When MnCoPd2Ni2 intermetallic (No. 10) is calculated with r²SCAN, the D(E) averaged from about 0.2 eV below to about 0.2 eV above E_F is 0.642 states/eV per atom, the spin polarization P close to the Fermi level is -52.96 %, the Voigt–Reuss–Hill shear modulus is 54.03 GPa, the Young's modulus (Voigt–Reuss–Hill average) is 146.6 GPa, the largest on-site spin moment is 3.730 μB and the isotropic Poisson ratio (VRH) is 0.357.